Calculated properties

We ran r²SCAN on the oxygen-vacancy–hydrogen complex near the interface of o-Hf0.5Zr0.5O2(100) grown on a-Al2O3 (0.7 angstroms inside the Al2O3 (amorphous) from interface 1) (remark: one site in one model; a lower structure may be missing; the passivant doesn't stay bonded at the defect; its depth differs with its charge; not checked against measurements) and found that its binding energy (positive if bound) relative to interstitial H 5.4 Å into the amorphous Al2O3 (Fermi level at the VBM of orthorhombic Hf0.5Zr0.5O2) is -0.57 eV.